Simulation summary

Within LAK, rhombohedral titanium gallium carbide (Ti2GaC) [R3m, No. 160] is found to have an electronic DOS in a window of about ±0.2 eV centered on the Fermi energy of 0.280 states/eV per atom and an average electron speed at the Fermi level of 5.000 10⁵ m/s.
tetragonal intermetallic Ta2Pd [I4/mcm, No. 140] was studied in DFT-r2SCAN, where its electronic DOS in a window of about ±0.2 eV centered on the Fermi energy equals 0.869 states/eV per atom, its free-carrier plasma energy averaged over all directions equals 3.671 eV, its ab-plane unscreened plasma frequency equals 3.201 eV, its Drude plasma energy ħω_p along the c axis equals 4.465 eV, its ρ × λ (directional average) equals 12.92 10⁻¹⁶ Ω m² and its basal-plane resistivity scaling figure of merit (ρ0λ) equals 15.87 10⁻¹⁶ Ω m².
Within MN12-SX, trigonal Zr3S5Te [P3m1, No. 156] (under uniaxial strain of -1.5% in the [11-20] direction) is found to have an electronic DOS in a window of about ±0.2 eV centered on the Fermi energy of 0.108 states/eV per atom.
Within r²SCAN+D3(BJ), tetragonal intermetallic TaIrAl [I4mm, No. 107] is found to have an electronic DOS in a window of about ±0.2 eV centered on the Fermi energy of 0.540 states/eV per atom, an average electron speed at the Fermi level of 4.514 10⁵ m/s, a free-carrier plasma energy averaged over all directions of 4.743 eV, an ab-plane unscreened plasma frequency of 4.336 eV, a Drude plasma energy ħω_p along the c axis of 5.466 eV and a ρ × λ (directional average) of 11.29 10⁻¹⁶ Ω m².
hexagonal intermetallic Mo3Ru2Ni [P-6m2, No. 187] was studied in WC, where its electronic DOS in a window of about ±0.2 eV centered on the Fermi energy equals 0.867 states/eV per atom.
TaCr2 [Fd-3m] (-1% uniaxial strain along [111]) was studied in DFT (LDA), where its electronic DOS in a window of about ±0.2 eV centered on the Fermi energy equals 1.060 states/eV per atom.
hexagonal intermetallic Zr3IrAu2Zn3 [P-62m, No. 189] was studied in DFT (LDA), where its electronic DOS in a window of about ±0.2 eV centered on the Fermi energy equals 0.647 states/eV per atom.
tetragonal intermetallic Ti3Rh2Ag [P4/mmm, No. 123] was studied in rev-vdW-DF2 (remark: doubtful), where its electronic DOS in a window of about ±0.2 eV centered on the Fermi energy equals 1.256 states/eV per atom.